Simulation summary

GGA-PBEsol gives non-crystalline Al3Lu (melted and then quenched) (remark: a learned potential made the glass) a Lu-to-closest-Lu separation (typ.) of 3.51 angstrom, a typical nearest-neighbour distance from Lu to Al of 2.90 angstrom and an Al-to-closest-Al separation (typ.) of 2.64 angstrom.
PBEsol ΔSCF on r2SCAN+rVV10 geometries gives a surface Ru atom (bonded to 6 Al and 4 Ru, and to S of the adsorbate; 0.1 Å above the adsorbate-free surface's top heavy atom; one of 2 alike) beside reacted COS (split into CO (on Ru) and S (on Al and Ru)) on clean RuAl(110) (adsorbate coverage of 1.00 per nm²) (remark: its lab check passed, but had no case like this; its calibration, in a metal, may not carry over; other products may be lower) a Ru 3d5/2 core-electron binding energy (CEBE) from E_F on a scale anchored to one measured line of 278.98 eV.
HSE06 band edges on the r2SCAN+rVV10 line-up predicts that a shorted FeCAP made of (001)-oriented Pca21 Hf0.5Zr0.5O2 and W(110) electrodes (thickness 8 cation layers, ordered alloy, bcc-W strained to the film's in-plane lattice, single domain, abrupt interfaces, cubic fluorite as the polarization reference, top interface enriched by 1/2 H per outermost cation, polarization pointing up) (remark: this method missed its lab check) has an electron barrier Φ_e at the interface with negative bound polarization charge of 2.03 eV, an electron Schottky barrier height with polarization pointing toward the interface of 2.18 eV, a p-type SBH (polarization away from the interface) of 3.75 eV and a depth of the valence-band maximum below the electrode Fermi level (P toward the interface) of 3.60 eV.
rev-vdW-DF2 on r2SCAN+rVV10 geometries predicts that the reaction Si-C + NH3 → Si-NH2 + H-C of one molecule with one Si-C bond in hydrogenated amorphous silicon carbonitride (SiCN:H) with 21% H (modelled as Si46N32C26H28) (at one 1.9 Å bond picked as typical, with the attacked Si bonded to 2 N and 2 C, and the leaving C to 2 H and 2 Si at angles of 107°, 110° and 112° to the bond) (remark: not checked against measurements; the glass is a bond-switching model; other bonds change too; this glass's gap and easiest reactions may be those of defects) has an E(pre-reaction complex) − E(empty glass) − E(free molecule) of 1.80 eV.
HSE06 on r2SCAN geometries gives an O atom (neighbours Ga at 1.86 Å (which has 5 O), Ga at 1.87 Å (4 O), Ga at 1.90 Å (4 O); 2.38 Å from the defect) at an O vacancy holding one H (charge +1; as H on metal; the missing O was bonded to 4 Ga; nearest metals Ga at 1.8 Å, Ga at 2.1 Å, Ga at 2.2 Å, Ga at 2.3 Å and Ga at 3.4 Å) in amorphous Ga2O3 (remark: such values missed their lab check; a learned potential made the glass) a ¹⁷O NMR quadrupolar coupling parameter C_Q of 7.54 MHz and an EFG asymmetry parameter η of 0.12.
r2SCAN+rVV10 with HSE06 band edges gives B on Sb's site in rhombohedral Sb2Te3 [R-3m] (remark: a further charge may be stable; this method missed its lab check) a single stable charge state of the dopant of 0.00 e.
r2SCAN ΔSCF on r2SCAN+rVV10 geometries predicts that a Ga atom (bonded to 3 C, and to Si and Ti of the surface) of intact adsorbed GaEt3 on bare (001) surface of C54-TiSi2 (adsorbate coverage of 0.64 per nm²) (remark: its lab check passed, but had no case like this; the thin slab distorts; the surface is metastable, as it has a lower form; its calibration, in a metal, may not carry over; at best metastable, as a reacted form is lower) has a Ga 2p3/2 core-electron binding energy (CEBE) from E_F on a scale anchored to one measured line of 1116.15 eV.
r2SCAN+rVV10 gives Ta(NtBu)(NEt2)3 adsorbed on amorphous HfO2 with 6.7 OH per nm² (coverage 0.42 per nm², reacted: TaC16H40N4 (with H from the surface, on O)) (remark: not checked against measurements; one small patch, and a learned potential made the glass; other products may be lower) an E_ads for reactive adsorption from the gas phase (negative if exothermic) of -1.97 eV.